Calculated properties

Within HSE06 hybrid DFT, Al/W co-substituted HfO2 (monoclinic, P21/c) with cation fractions of 6.25% and 3.12%, respectively (stress-free, one quasi-random Hf29Al2WO64 cell) (remark: not checked against measurements) is found to have a calculated band gap Eg (counting any defect levels) of 4.01 eV. Within DD-PBE0 on r2SCAN+rVV10 geometries, perovskite BaTiO3 with 2 K for Ba and 2 Nb for Ti in 8 formula units (one quasi-random cell, stress-free, space group Cm) (remark: not checked against measurements) is found to have a calculated band gap Eg of 3.51 eV. wurtzite ZnO with aluminum substituted on 4.17% of cation sites and a compensating cation-vacancy concentration of 2.08% of cation sites (stress-free, one quasi-random Zn45Al2O48 cell, lowest unconstrained path found for polarization reversal in 48 formula units) was studied in HSE06 on r2SCAN+rVV10 geometries, where its calculated band gap Eg (at the transition state) equals 2.58 eV. Hf0.5Zr0.5O2:Sr (Pca2₁, 6.25% cation-site substitution, 3.12% of O sites vacant for charge balance) ((111) film at 0% biaxial strain, one quasi-random Hf15Zr15Sr2O62 cell, uniform polarization reversal with oxygen crossing the cation planes, through Pbcm) was studied in HSE06 on r2SCAN+rVV10 geometries, where its calculated band gap Eg (at the transition state) equals 4.98 eV. Within HSE06 on r2SCAN+rVV10 geometries, strontium- and tantalum-codoped HfO2, space group Pbcn (No. 60), cation-site fractions 3.12% Sr and 6.25% Ta (stress-free, one quasi-random Hf29Ta2SrO64 cell) (remark: not checked against measurements) is found to have a calculated band gap Eg (counting any defect levels) of 5.81 eV. perovskite-type PbTiO3 ((110) film at 0% biaxial strain, space group P1) was studied in HSE06 on r2SCAN+rVV10 geometries (remark: not checked against measurements), where its calculated band gap Eg equals 2.95 eV. (Zn, Zr) co-doped layered hexagonal AlN with 16.7% Zn and 16.7% Zr on the cation sites, layers held flat (clamped to the wurtzite phase's (0001) plane at -2% biaxial strain, one quasi-random Al32Zn8Zr8N48 cell) was studied in HSE06 on r2SCAN+rVV10 geometries (remark: this method missed its lab check), where its calculated band gap Eg (counting any defect levels) equals 2.20 eV. cation–anion codoped Pca2₁ Hf0.5Zr0.5O2 (Y on 3.12% of cation sites, F on 1.56% of anion sites) (stress-free, one quasi-random Zr16Hf15YO63F cell, uniform polarization reversal through the tetragonal structure) was studied in HSE06 on r2SCAN+rVV10 geometries, where its calculated band gap Eg (at the transition state) equals 5.97 eV. Within HSE06 on r2SCAN+rVV10 geometries, polar orthorhombic (Pca21) ZrO2 (clamped to the polar phase's (101) plane at +1% biaxial strain, in its own lowest orientation) (remark: not checked against measurements) is found to have a calculated band gap Eg of 5.49 eV. polar orthorhombic (Pca21) Hf0.5Zr0.5O2 with Ba on 3.12% of the cation sites and compensating vacancies on 1.56% of the O sites ((001) film at -2% biaxial strain, one quasi-random Zr16Hf15BaO63 cell, lowest unconstrained path found for polarization reversal in 32 formula units) was studied in HSE06 on r2SCAN+rVV10 geometries, where its calculated band gap Eg (at the transition state) equals 5.50 eV. Within HSE06 on r2SCAN+rVV10 geometries, GaInTe3 quintuple layer of α-In2Se3 type (Te-In-Te-Ga-Te from the top) (relaxed from a polar start, fourfold metal below and sixfold above) (remark: not checked against measurements) is found to have a calculated band gap Eg of 0.79 eV. Pca2₁ HfO2 with Sc on 6.25% and W on 3.12% of the cation sites (stress-free, one quasi-random Hf29Sc2WO64 cell, lowest unconstrained path found for polarization reversal in 32 formula units) was studied in HSE06 on r2SCAN+rVV10 geometries, where its calculated band gap Eg (at the transition state) equals 4.11 eV. Hf0.5Zr0.5O2:Lu (Pca2₁, 6.25% cation-site substitution, 1.56% of O sites vacant for charge balance) (clamped to the polar phase's (001) plane at 0% biaxial strain, in its own lowest orientation, one quasi-random Hf15Zr15Lu2O63 cell) was studied in HSE06 on r2SCAN+rVV10 geometries (remark: not checked against measurements), where its calculated band gap Eg (counting any defect levels) equals 4.93 eV. Within HSE06 on r2SCAN+rVV10 geometries, GaInS3 quintuple layer of α-In2Se3 type (S-In-S-Ga-S from the top) (relaxed from a polar start, fourfold metal below and sixfold above) (remark: not checked against measurements) is found to have a calculated band gap Eg of 1.85 eV. a perovskite BaZrO3 supercell of 8 formula units with 1 Zr replaced by Al and another 1 by Ta (lowest arrangement found, stress-free, space group Pm-3m) was studied in HSE06 on r2SCAN+rVV10 geometries (remark: not checked against measurements), where its calculated band gap Eg equals 4.28 eV. Within HSE06 on r2SCAN+rVV10 geometries, Pca2₁ Hf0.5Zr0.5O2 with Y on 12.5% and Mo on 6.25% of the cation sites (stress-free, one quasi-random Hf13Zr13Y4Mo2O64 cell, uniform polarization reversal with oxygen crossing the cation planes, through Pbcm) is found to have a calculated band gap Eg (at the transition state) of 2.41 eV.